Relaxed structures from a DFT study of N on O's site near the interface of Al2O3 on GaN(0001)

They can include metastable forms and reference structures, such as a clean host or a free molecule. Learned potentials proposed many of the starting structures, and made any amorphous part.

A periodic cell (Al104Ga150H8N151O157, charge -1), relaxed in HSE06:
570
Lattice="11.037 11.47 0 -11.92 11.47 0 -0.3313 -0.3754 23.6772" pbc="T T T"
N -3.623 5.506 0.046
N 0.794 10.092 0.034
N 0.35 21.555 0.041
N 2.531 4 0.091
N -0.53 4.797 0.087
N -3.176 13.924 0.118
N 8.296 13.926 0.115
N 2.084 15.475 0.082
N -0.964 16.252 0.128
N -4.055 16.963 0.051
N 0.335 1.687 0.195
N 4.75 6.264 0.168
N 6.963 8.548 0.155
N -4.517 8.56 0.154
N -7.574 9.365 0.194
N 3.906 9.366 0.182
N -5.382 11.644 0.243
N 6.098 11.642 0.236
N -0.104 13.158 0.198
N 4.304 17.739 0.172
N 1.685 7.065 0.25
N -1.435 7.843 0.29
N -2.323 10.893 0.282
N 9.152 10.877 0.293
N 1.241 18.533 0.261
N -1.875 19.295 0.296
Ga -1.003 3.025 0.747
Ga -8.937 10.626 0.746
Ga 2.546 10.627 0.735
Ga -6.763 12.955 0.68
Ga 4.719 12.955 0.671
Ga -9.763 13.663 0.704
Ga 1.72 13.664 0.702
Ga -4.566 15.206 0.677
Ga 6.915 15.213 0.667
Ga 1.214 5.242 0.778
Ga -1.898 6.006 0.783
Ga -4.924 6.754 0.771
Ga 3.482 7.572 0.809
Ga 0.343 8.359 0.825
Ga -5.811 9.83 0.831
Ga 5.668 9.826 0.821
Ga -0.51 11.336 0.796
Ga 7.861 12.202 0.849
Ga -1.443 14.477 0.774
Ga -7.608 15.941 0.752
Ga 3.87 15.942 0.751
Ga 0.783 16.712 0.803
Ga -2.343 17.469 0.806
Ga -5.366 18.216 0.771
Ga 3.039 19.044 0.822
Ga -0.102 19.827 0.837
Ga -0.957 22.809 0.795
Ga -2.793 9.086 0.881
Ga 8.683 9.075 0.889
Ga -3.62 12.201 0.855
N 2.112 2.204 2.677
N -0.976 2.98 2.71
N 4.307 4.494 2.719
N 1.225 5.268 2.731
N -1.866 6.022 2.743
N -4.951 6.795 2.733
N 6.531 6.789 2.734
N -8.94 10.626 2.714
N 2.54 10.627 2.704
N -0.526 11.379 2.74
N 10.953 11.378 2.74
N -6.737 12.916 2.674
N 4.743 12.917 2.664
N 1.671 13.677 2.675
N -1.418 14.446 2.727
N -4.524 15.201 2.682
N 6.953 15.205 2.672
N 3.864 15.966 2.716
N 0.786 16.737 2.747
N 3.437 7.567 2.751
N 0.354 8.337 2.763
N -2.758 9.098 2.806
N 8.723 9.092 2.812
N -5.833 9.86 2.769
N 5.649 9.858 2.76
N -3.633 12.166 2.783
N 7.847 12.165 2.777
N -2.306 17.487 2.758
N 2.994 19.038 2.76
N -0.089 19.805 2.773
Ga -3.637 5.505 3.35
Ga -8.49 12.411 3.348
Ga 2.992 12.41 3.34
Ga -6.282 14.69 3.336
Ga 5.199 14.691 3.328
Ga 0.35 1.705 3.353
Ga 2.545 3.983 3.353
Ga -0.537 4.756 3.376
Ga 4.761 6.278 3.355
Ga 1.672 7.047 3.383
Ga -1.42 7.808 3.38
Ga -4.523 8.574 3.405
Ga 6.955 8.571 3.403
Ga -7.612 9.362 3.376
Ga 3.868 9.361 3.365
Ga 0.797 10.116 3.397
Ga -2.299 10.888 3.399
Ga 9.179 10.888 3.396
Ga -5.414 11.661 3.373
Ga 6.067 11.66 3.363
Ga -0.087 13.17 3.359
Ga -3.194 13.958 3.374
Ga 8.287 13.962 3.36
Ga 2.108 15.45 3.361
Ga -0.977 16.222 3.389
Ga -4.08 16.972 3.361
Ga 4.321 17.748 3.359
Ga 1.23 18.518 3.396
Ga -1.862 19.275 3.392
Ga 0.352 21.588 3.405
N 0.348 1.698 5.314
N 2.539 3.989 5.316
N -0.536 4.755 5.333
N -3.632 5.522 5.304
N 4.759 6.295 5.311
N 1.664 7.047 5.334
N -1.416 7.815 5.332
N -4.514 8.594 5.349
N 6.967 8.593 5.346
N -7.614 9.363 5.329
N 3.866 9.362 5.318
N 0.784 10.112 5.342
N -2.295 10.888 5.347
N 9.186 10.887 5.345
N -5.405 11.658 5.325
N 6.077 11.658 5.313
N -8.497 12.412 5.311
N 2.982 12.412 5.3
N -0.094 13.168 5.318
N -3.181 13.944 5.333
N 8.298 13.945 5.319
N -6.278 14.699 5.3
N 5.201 14.7 5.291
N 2.098 15.458 5.321
N -0.976 16.222 5.343
N -4.071 16.99 5.315
N 4.316 17.765 5.313
N 1.222 18.517 5.345
N -1.856 19.282 5.343
N 0.343 21.582 5.351
Ga -4.072 3.744 5.944
Ga 4.312 4.506 5.925
Ga -4.948 6.799 5.948
Ga 6.53 6.801 5.947
Ga 3.431 7.573 5.947
Ga 4.745 12.923 5.946
Ga 3.874 15.974 5.926
Ga -0.088 -0.075 5.993
Ga 2.101 2.21 5.974
Ga -0.971 2.969 5.97
Ga 1.224 5.267 5.983
Ga -1.87 6.031 5.954
Ga -8.047 7.571 5.954
Ga 0.344 8.326 5.981
Ga -2.733 9.096 5.971
Ga 8.746 9.098 5.972
Ga -5.846 9.874 5.962
Ga 5.633 9.877 5.953
Ga -8.935 10.636 5.981
Ga 2.544 10.635 5.97
Ga -0.529 11.391 5.992
Ga -3.633 12.155 5.966
Ga 7.847 12.158 5.957
Ga -6.736 12.924 5.956
Ga 1.663 13.675 5.974
Ga -1.41 14.436 5.98
Ga -4.515 15.213 5.955
Ga 0.784 16.734 5.99
Ga -2.308 17.498 5.965
Ga -0.096 19.796 5.99
N 2.093 2.214 7.939
N -0.962 2.958 7.929
N -4.066 3.747 7.892
N 4.311 4.521 7.87
N -1.876 6.032 7.899
N -4.94 6.82 7.891
N 6.543 6.824 7.89
N -8.053 7.581 7.904
N 3.427 7.583 7.895
N 0.346 8.322 7.933
N -2.716 9.099 7.92
N -5.85 9.889 7.911
N 5.632 9.892 7.898
N -8.946 10.64 7.935
N 2.532 10.639 7.918
N -0.518 11.384 7.947
N -3.634 12.146 7.921
N 7.851 12.147 7.911
N -6.751 12.931 7.91
N 4.732 12.929 7.892
N 1.654 13.678 7.935
N -1.402 14.428 7.94
N -4.51 15.218 7.907
N 3.871 15.988 7.87
N -2.31 17.498 7.915
N -0.092 19.792 7.944
N -3.151 20.57 7.921
N -0.072 -0.083 7.951
N 1.217 5.269 7.954
N 0.776 16.737 7.961
Ga -2.743 2.462 8.534
Ga 2.57 3.993 8.549
Ga -6.709 6.306 8.49
Ga 4.769 6.311 8.486
Ga -4.501 8.621 8.513
Ga 6.979 8.63 8.507
Ga -7.617 9.368 8.545
Ga 3.864 9.375 8.534
Ga -3.182 13.93 8.538
Ga -6.291 14.721 8.509
Ga 5.195 14.712 8.502
Ga 2.131 15.455 8.544
Ga 0.344 1.685 8.63
Ga -0.582 4.759 8.562
Ga -3.635 5.534 8.553
Ga 1.677 7.067 8.572
Ga -1.414 7.794 8.579
Ga -10.692 10.093 8.617
Ga 0.791 10.091 8.61
Ga -2.285 10.885 8.577
Ga 9.194 10.89 8.576
Ga -5.415 11.678 8.559
Ga 6.069 11.681 8.553
Ga -8.508 12.416 8.589
Ga 2.981 12.41 8.583
Ga -0.092 13.147 8.631
Ga -1.015 16.224 8.58
Ga -4.076 17.011 8.553
Ga 1.236 18.533 8.578
Ga -1.853 19.266 8.583
N -6.695 6.328 10.411
N 4.792 6.334 10.404
N -4.491 8.675 10.443
N 6.996 8.688 10.433
N -6.294 14.744 10.444
N 5.192 14.734 10.425
N -2.74 2.467 10.467
N 2.604 3.997 10.515
N -0.621 4.759 10.516
N -3.665 5.539 10.509
N -1.412 7.764 10.527
N -7.629 9.381 10.488
N 3.857 9.396 10.469
N -2.265 10.898 10.524
N 9.225 10.901 10.524
N -5.451 11.727 10.519
N 6.046 11.732 10.5
N 2.957 12.41 10.538
N -3.18 13.934 10.473
N 2.16 15.457 10.505
N -4.1 17.017 10.512
N -1.845 19.231 10.536
N 0.341 1.659 10.635
N 1.701 7.046 10.55
N -10.677 10.033 10.584
N 0.804 10.034 10.57
N -8.541 12.425 10.559
N -0.096 13.118 10.627
N -1.043 16.221 10.552
N 1.258 18.508 10.561
Ga 1.203 5.236 10.989
Ga -4.52 15.207 11.033
Ga 0.783 16.695 11.006
Ga -1.014 2.96 11.145
Ga -4.085 3.729 11.052
Ga 4.379 4.593 11.104
Ga -4.96 6.873 11.068
Ga 6.52 6.892 11.065
Ga -7.985 7.586 11.097
Ga 3.497 7.606 11.08
Ga -2.704 9.115 11.09
Ga 8.779 9.123 11.087
Ga -5.847 9.916 11.068
Ga 5.634 9.934 11.062
Ga -6.789 13.013 11.13
Ga -1.446 14.408 11.149
Ga 3.94 16.032 11.072
Ga 2.091 2.257 11.218
Ga -8.94 10.623 11.207
Ga 2.542 10.625 11.206
Ga -3.64 12.152 11.167
Ga 7.84 12.158 11.165
Ga 4.706 13.004 11.171
Ga 1.683 13.696 11.208
Ga -1.946 6.033 11.279
Ga 0.336 8.251 11.251
Ga -11.986 11.291 11.303
Ga -0.508 11.281 11.295
Ga -2.382 17.5 11.272
Ga -0.1 19.716 11.254
H -3.636 12.116 12.705
H 7.884 12.115 12.704
O 0.979 5.016 12.776
O -4.883 7.388 12.828
O 6.666 7.436 12.805
O 3.964 7.556 12.844
O 0.653 16.518 12.837
O -7.593 7.486 12.897
O -2.415 8.986 12.916
O -6.137 9.946 12.886
O 5.364 10.009 12.881
O 4.35 13.437 12.936
O -7.185 13.536 12.939
O 6.882 14.839 12.874
O -4.587 14.869 12.859
O 4.333 16.248 12.912
O -7.125 16.301 12.943
O -2.783 20.458 12.911
O 1.398 13.951 13.046
O 1.882 2.482 13.126
O -1.085 2.999 13.062
O -2.478 6.144 13.116
O 0.204 7.897 13.129
O -0.241 10.734 13.09
O 2.574 10.849 13.091
O -8.885 10.873 13.09
O -1.53 14.488 13.081
O -2.857 17.618 13.135
O -0.651 22.226 13.105
O -0.186 19.351 13.172
Al -3.321 7.678 13.667
Al 5.175 14.784 13.748
Al -3.72 19.179 13.662
Al 0.495 3.631 13.821
Al -6.155 8.329 13.819
Al 5.349 8.38 13.793
Al -6.238 14.898 13.759
Al 0.065 15.075 13.793
Al -2.738 2.899 13.882
Al 3.979 6.148 13.95
Al 0.867 6.398 13.912
Al 4.179 10.858 13.945
Al -3.202 14.38 13.91
Al 3.587 17.516 13.932
Al 0.401 17.862 13.945
Al -0.899 9.206 14.05
Al -7.298 10.783 13.965
Al -8.59 13.659 14.111
Al -1.307 20.715 14.066
Al -10.338 11.204 14.342
Al 1.144 11.157 14.303
Al 2.404 13.888 14.53
O -3.243 12.783 14.729
O 8.22 12.798 14.749
O -0.376 5.407 14.763
N 2.406 6.138 14.774
O 7.024 8.646 14.843
O -0.723 16.719 14.83
O 1.986 17.672 14.772
Al -2.141 5.748 14.923
O -4.507 8.6 14.865
O -6.394 11.946 14.941
Al -2.576 17.214 14.917
O 5.185 6.899 14.988
O -7.211 9.363 15
O 4.253 9.397 14.976
O 5.089 11.932 15.001
O -7.709 14.937 15.009
O 3.676 15.091 14.997
O -6.381 6.835 15.062
O -1.888 7.657 15.1
O -2.261 19.092 15.108
O 0.422 0.825 15.207
O -2.49 4.007 15.182
O 0.734 9.666 15.242
O -2.006 10.247 15.215
O 9.475 10.249 15.215
O -8.842 12.221 15.169
O 2.595 12.236 15.223
O -0.014 12.278 15.161
O -5.174 14.434 15.186
O 6.21 14.44 15.233
O -2.908 15.494 15.198
O 0.295 21.14 15.248
Al -1.755 11.968 15.354
Al 9.704 11.978 15.388
O 0.911 14.634 15.362
Al -4.879 12.604 15.546
O 0.818 3.378 15.55
Al 6.581 12.636 15.588
O -3.957 5.918 15.654
O -4.37 17.402 15.683
Al -3.463 9.586 15.94
Al 7.992 9.651 15.947
Al -4.957 7.298 16.136
Al 6.524 7.334 16.105
Al -3.988 4.204 16.301
Al -4.438 15.683 16.307
Al -0.095 4.804 16.477
Al 2.317 6.377 16.527
O -4.219 11.049 16.515
Al -7.42 12.317 16.487
Al 4.055 12.282 16.493
Al 1.977 17.948 16.524
O 7.279 11.102 16.554
Al 0.188 13.446 16.63
Al -0.605 16.52 16.63
Al 0.532 1.972 16.692
Al -7.405 9.132 16.692
Al 4.013 9.078 16.651
Al -7.605 15.396 16.725
Al 3.918 15.424 16.73
O -1.584 12.903 16.83
O -1.193 1.34 16.913
O -1.745 5.747 16.946
O -8.903 8.209 16.857
O 2.508 8.151 16.921
Al 0.994 9.152 16.897
O 0.312 17.933 16.925
Al 0.541 20.591 16.902
Al -1.829 7.526 17.034
O -2.182 17.294 16.979
Al -2.293 19.075 17.02
O -3.485 8.237 17.099
O 7.983 8.281 17.084
O -5.754 12.877 17.147
O 0.732 6.165 17.157
O 5.693 12.875 17.202
O 5.314 8.019 17.339
O -8.101 13.8 17.316
O 3.378 13.83 17.277
O -6.145 8.03 17.36
O -0.679 8.845 17.421
O 3.948 10.708 17.434
O -7.501 10.751 17.444
O -5.997 15.935 17.355
O 5.485 15.986 17.373
O 2.801 16.678 17.424
O -1.14 20.357 17.446
O 3.263 5.165 17.48
O -0.466 15.014 17.514
O -0.224 3.463 17.7
O -3.003 3.765 17.802
O -3.401 15.28 17.783
Al -4.762 11.802 18.031
Al -2.346 13.917 18.018
Al -1.872 2.453 18.089
Al 6.717 11.833 18.079
O -10.438 12.846 18.132
O 1.06 12.878 18.127
O -9.921 9.856 18.488
O 1.56 9.884 18.489
Al -2.392 5.309 18.68
O -3.422 12.63 18.723
Al -2.855 16.82 18.707
O 8.04 12.646 18.803
O -1.753 7.172 18.983
Al -8.634 13.783 18.989
Al 2.861 13.792 18.964
O -2.216 18.689 19.019
Al -6.403 7.67 19.077
Al 5.064 7.66 19.058
Al -1.193 9.29 19.09
Al -1.66 20.743 19.134
O -5.568 10.787 19.228
O 5.893 10.78 19.231
Al -10.412 11.442 19.225
Al 1.084 11.462 19.216
Al -6.037 16.095 19.177
Al 5.463 16.102 19.192
Al 4.073 10.638 19.328
O -0.636 11.017 19.287
O -1.085 22.451 19.349
O 2.107 3.644 19.39
Al 2.923 5.293 19.367
O -6.825 6.008 19.435
O -7.731 8.812 19.413
O 3.745 8.802 19.429
O -2.789 10.1 19.354
O 8.669 10.093 19.375
Al -7.391 10.653 19.353
Al -0.134 14.925 19.388
O 1.691 15.144 19.357
Al 2.496 16.782 19.38
Al 0.273 3.419 19.474
O 4.661 5.999 19.452
O 1.7 6.633 19.546
O -1.367 13.657 19.505
O -1.212 16.42 19.465
O 1.241 18.108 19.473
O -0.935 2.126 19.63
O -0.839 4.9 19.645
Al 1.941 8.436 19.642
O -8.534 12.063 19.61
O 2.954 12.077 19.593
O -3.941 5.203 19.707
Al 9.396 11.931 19.712
Al -2.067 11.957 19.669
O -7.114 14.736 19.686
O 4.361 14.75 19.673
O -4.39 16.66 19.703
Al 1.502 19.913 19.657
Al -0.171 6.635 19.79
Al -0.63 18.125 19.823
O 6.483 8.088 19.942
Al -4.363 9.687 19.867
Al 7.091 9.682 19.872
O -4.986 8.101 19.953
O 0.113 8.501 20.062
O -0.323 19.959 20.095
O 1.126 11.21 21.136
O -10.338 11.182 21.151
O 3.062 5.101 21.314
O -7.495 10.615 21.325
O 3.97 10.623 21.315
O 0.094 15.082 21.317
O 2.606 16.599 21.31
O 0.542 3.588 21.366
O -2.608 12.096 21.404
O 8.839 12.063 21.442
O 6.274 13.549 21.363
O -5.189 13.558 21.361
O -9.434 8.651 21.475
O 2.032 8.675 21.466
O 5.363 16.241 21.544
O -2.546 3.851 21.607
Al -3.878 5.131 21.642
O -0.657 6.365 21.577
O 7.223 9.74 21.643
O -4.234 9.761 21.636
O -8.504 13.738 21.567
O 2.963 13.753 21.555
Al -6.682 14.413 21.559
Al 4.793 14.415 21.558
O -2.958 15.321 21.591
O -6.107 16.232 21.558
O -1.138 17.778 21.565
O -3.451 6.924 21.731
O -1.445 9.274 21.743
Al -8.752 11.917 21.678
Al 2.724 11.925 21.668
Al -4.321 16.589 21.651
O -3.904 18.378 21.73
Al -0.885 4.546 21.832
O -6.649 7.642 21.75
O 4.823 7.638 21.756
Al 0.473 9.597 21.752
O -1.9 20.714 21.751
Al 0.031 21.056 21.765
Al 2.243 3.626 21.874
Al -4.843 8.07 21.892
Al 6.622 8.054 21.889
Al -3.576 13.6 21.907
Al 7.894 13.594 21.899
Al 1.795 15.108 21.866
Al -1.312 15.981 21.918
Al 4.48 5.887 21.974
Al -7.813 9.003 22.017
Al 3.659 9.006 21.998
Al 4.038 17.364 21.984
Al -1.838 7.535 22.137
Al -2.712 10.478 22.14
Al -2.296 18.981 22.147
Al 8.747 10.449 22.154
H -0.011 1.297 22.853
H 1.339 6.719 22.909
H -5.677 11.238 22.901
H 5.802 11.239 22.894
H -0.455 12.764 22.857
H 0.907 18.185 22.921
N -8.827 11.977 23.66
N 2.652 11.983 23.651
N -6.659 14.333 23.667
N 4.815 14.339 23.66
